Within hybrid DFT (HSE06), TiRh2 intermetallic (space group #65) is found to have a density of states within about 0.2 eV of the Fermi level of 0.457 states/eV per atom. Within hybrid DFT (HSE06), MgTiAuZn intermetallic (space group #216) is found to have a density of states within about 0.2 eV of the Fermi level of 0.393 states/eV per atom, a mean Fermi velocity of 5.233 10⁵ m/s, a shear modulus (Hill average) of 45.88 GPa, a Young's modulus (Hill average) of 120.6 GPa, an elastic constant C11 of 138.8 GPa and an elastic constant C12 of 93.11 GPa. Hf2TiTe6 (hafnium titanium telluride) (space group #164) was studied in r2SCAN-L, where its density of states within about 0.2 eV of the Fermi level equals 0.305 states/eV per atom. Within DFT (r2SCAN), ScCuAg2 intermetallic (space group #99) is found to have a density of states within about 0.2 eV of the Fermi level of 0.418 states/eV per atom, a mean Fermi velocity of 5.747 10⁵ m/s, a Drude plasma energy (mean over directions) of 5.114 eV, a Drude plasma energy (in the basal plane) of 4.683 eV, a Drude plasma energy (along c) of 5.883 eV and a resistivity times mean free path, ρλ (mean over directions) of 12.26 10⁻¹⁶ Ω m². HfPdNi2Ge2 (hafnium palladium nickel germanide) (space group #99) was studied in HISS+SOC, where its density of states within about 0.2 eV of the Fermi level equals 0.636 states/eV per atom. Within HISS, Rb2NaCaF6 (space group Fm-3m) (at 9 GPa) (remark: doubtful: a missing or small moment may come from starting with too little spin, or none) is found to have a density of states within about 0.2 eV of the Fermi level of 1.280 states/eV per atom. Ti5Si (titanium silicide) (space group #155) was studied in DFT (LDA), where its density of states within about 0.2 eV of the Fermi level equals 0.984 states/eV per atom. W2AlNi intermetallic (space group #25) (keeping the W2IrNi lattice) was studied in optB86b-vdW, where its density of states within about 0.2 eV of the Fermi level equals 0.887 states/eV per atom and its mean Fermi velocity equals 2.692 10⁵ m/s.